First-principles data

Q: What does DFT (r2SCAN) give for Mg<sub>2</sub>In<sub>2</sub>Te<sub>5</sub>(20-1) (C2)?
A: The specific surface energy is 0.37 J m-2.